With r²SCAN, we obtain for the Y-Ru-Zn compound Y3Ru2Zn (P4/mmm, no. 123) a lattice constant a of 3.426 Å, a lattice constant c of 10.56 Å, a density of 7.156 g/cm³, a mean distance to the nearest neighbour of 2.951 Å and a shortest distance between two atoms of 2.906 Å. With r²SCAN+SOC, we obtain for the (110) surface plane of Ir-Rh compound Ir4Rh5 (I4/mmm, no. 139) (d_slab = 11.4 Å) a density of states within about 0.2 eV of the Fermi level of 1.149 states/eV per atom. Calculations on a (11-20) film of RbRuF6 (about 8 Å thick, with Br for the outermost F) with PBEsol yield an ionization energy of 6.59 eV. With rMS-RPBEl, we obtain for a neutral Y vacancy (3-fold site) in Y3Se2 (R-3m) (35-atom cell, Y-rich) (remark: doubtful: it includes the strain energy of another functional's geometry) a formation energy of 1.92 eV. Calculations on the (110) surface plane of palladium gold telluride (Pd8Au2Te) (C2/m, no. 12) (d_slab = 11.6 Å) with OFR2 (remark: doubtful: it includes the strain energy of another functional's geometry) yield a surface energy of 1.54 J/m². With r²SCAN, we obtain for the (010) surface of CdZn2S3 (Cc) (17.6 Å film) an electron affinity of 3.85 eV. With PBEsol+DMFT, we obtain for MAX-phase V2GaC a largest lasting moment of a d shell in the paramagnet of 0.155 μB and a largest instantaneous moment of a d shell of 1.805 μB. Calculations on the (010) surface plane of indium gallium aluminum antimonide (InGaAl3Sb5) (Cm, no. 8) (d_slab = 8.8 Å) with HSE06 yield an electron affinity of 3.83 eV. With r²SCAN, we obtain for the Sc-Zr compound Sc4Zr (I4/m, no. 87) a volume of 24.4 Å³ per atom. Calculations on neutral antisite Fe on the Al sublattice in iron aluminum oxide (FeAlO4) (I41md, no. 109) (36-atom host supercell) with PBEsol (remark: not the ground state) yield a net spin moment of the cell of 19 μB and a largest spin moment on one atom of 1.966 μB. Calculations on barium strontium ruthenium oxide (BaSr2RuO5) (Imm2, no. 44) with PBEsol yield a magnetic moment of 0.05 μB per atom. With r²SCAN+SOC, we obtain for the (100) surface plane of strontium palladium indium silicide (SrPd2InSi) (P4/nmm, no. 129) (d_slab = 6.5 Å) a surface energy of 0.91 J/m².